First-principles data

We ran PET-OMAD-S (machine-learned potential) on Mo<sub>3</sub>WRu<sub>10</sub>Cu<sub>2</sub> in Imm2, #44 and found that its volume per atom is 13.6 A^3/atom. We ran r²SCAN+SOC on Bi-site Si in Ni<sub>2</sub>In<sub>2</sub>Bi in P3m1, #156 (1 in every 6 substituted) and found that its D(E) averaged from about 0.4 eV below to about 0.4 eV above E<sub>F</sub> is 0.442 states/eV per atom. We ran PBEsol on Y-site La in YRu<sub>2</sub>GeC in Cmcm, #63 (x_La = 25%) and found that its D(E) averaged from about 0.4 eV below to about 0.4 eV above E<sub>F</sub> is 0.609 states/eV per atom. We ran HSE06 on N-site Si (next to 1 In and 5 Sc) in Sc<sub>2</sub>InN<sub>3</sub> in P4/nmm, #129 (x_Si = 8.33%) and found that its theoretical highest occupied to lowest unoccupied eigenvalue gap is 0.000 eV. We ran HSE06 on ordered Mg<sub>0.25</sub>Zn<sub>0.75</sub>Pd in P4/mmm, #123 and found that its c<sub>33</sub> is 161.5 GPa, its c<sub>44</sub> is 79.53 GPa and its Poisson's ratio (Hill) is 0.309. We ran r²SCAN on MnCo<sub>3</sub> in P-6m2, #187 (remark: doubtful) and found that its formation energy from the elements is 0.10 eV per atom. When a neutral Hf vacancy defect (site 1 of 3) in Hf<sub>3</sub>Zr<sub>3</sub>CN<sub>5</sub> in P3m1, #156 (supercell size: 36 atoms, reference: pure elements) is calculated with r²SCAN (remark: doubtful), the defect formation energy is 2.92 eV. When SrAg<sub>2</sub>Zn in R-3m, #166 is calculated with BEEF-vdW (remark: doubtful: it includes the strain energy of another functional's geometry), the formation energy from the elements is -0.21 eV per atom. We ran r²SCAN+D3(BJ) on neutral Ag on the Mg site (next to 4 Ag, 7 Mg and 3 Rh) in Mg<sub>6</sub>RhAg<sub>2</sub> in P-3m1, #164 (supercell size: 36 atoms, reference: pure elements) (remark: doubtful: it includes the strain energy of another functional's geometry) and found that its defect formation energy is 0.81 eV. When neutral Au on the Bi site in CaAuBi in R-3m, #166 (24-atom supercell) is calculated with PBEsol+D3(BJ), the D(E) averaged from about 0.4 eV below to about 0.4 eV above E<sub>F</sub> is 0.222 states/eV per atom. When a neutral Pb vacancy defect in lead hafnate in Ima2, #46 (30-atom supercell) is calculated with DD-RSH-CAM, the theoretical highest occupied to lowest unoccupied eigenvalue gap is 2.729 eV. We ran r²SCAN+rVV10 on a neutral Cd vacancy defect (site 1 of 4) in ordered Cd<sub>0.625</sub>Hg<sub>0.375</sub>Te in P-4, #81 (32-atom supercell) and found that its theoretical widest band gap in the vicinity of the Fermi level is 0.711 eV and its theoretical highest occupied to lowest unoccupied eigenvalue gap is 0.000 eV. We ran PET-MAD-S 1.6 (machine-learned potential) on P substituting for N (site 4 of 4) in VW4CN4 in P3m1 (1 in 16) and found that its substitution energy is 1.60 eV. When B-site P (site 2 of 3) in Mg<sub>2</sub>Al<sub>3</sub>B<sub>10</sub> in P6/mmm, #191 (x_P = 10%) is calculated with r²SCAN, the lattice constant a is 3.043 Å, the unit-cell parameter c is 18.03 Å, the average distance from the dopant site to its 3 nearest neighbors is 1.894 Å and the change in cell volume per atom is 9.620 %. We ran PBEsol on a (001) film of MgRhZn (about 14 Å thick (on the ordered crystal's own axes)) and found that its D(E) averaged from about 0.2 eV below to about 0.2 eV above E<sub>F</sub> is 0.475 states/eV per atom. We ran r²SCAN on Pd-site Ag in BaPd<sub>2</sub>Al<sub>3</sub> in P6/mmm, #191 (1 in every 12 substituted) and found that its lattice constant a is 5.768 Å, its unit-cell parameter c is 4.200 Å, its average distance from the dopant site to its 6 nearest neighbors is 2.744 Å and its change in cell volume per atom is 0.546 %. When the (010) InGaAlP<sub>3</sub> surface in Cc, #9 (5.9 Å slab) is calculated with PBEsol, the CBM depth below vacuum is 4.71 eV. We ran HSEsol on the (110) MoRh<sub>3</sub>Zn<sub>2</sub> surface in P4/mmm, #123 (8.0 Å slab) (remark: doubtful: it includes the strain energy of another functional's geometry) and found that its specific surface energy is 2.35 J/m^2. We ran r²SCAN on I-site Br (next to 1 Bi, 4 I, 4 O and 4 Y) in a sheet of YBiO<sub>2</sub>I<sub>2</sub> (1 in every 8 substituted) (remark: doubtful) and found that its CBM depth below vacuum is 4.18 eV. We ran LDA on Ni<sub>4</sub>Ag<sub>3</sub>In<sub>3</sub> in P-3m1, #164 and found that its D(E) averaged from about 0.4 eV below to about 0.4 eV above E<sub>F</sub> is 0.580 states/eV per atom. When TiPdNiSn in F-43m, #216 is calculated with LDA, the D(E) averaged from about 0.2 eV below to about 0.2 eV above E<sub>F</sub> is 0.666 states/eV per atom and the mean Fermi velocity ⟨v<sub>F</sub>⟩ is 3.097 10⁵ m/s. When N substituting for Te in rock-salt SnTe in Fm-3m (1 in 16) is calculated with r²SCAN, the substitution energy is 2.16 eV. We ran optB88-vdW on Ba-site Sc (10-fold site) in barium iridate in C2/c, #15 (1 in every 6 substituted) and found that its D(E) averaged from about 0.4 eV below to about 0.4 eV above E<sub>F</sub> is 0.571 states/eV per atom. We ran MACE-MPA-0 (machine-learned potential) on FePt<sub>4</sub>Pd<sub>4</sub> in I4/mmm, #139 and found that its formation energy from the elements is -0.11 eV per atom.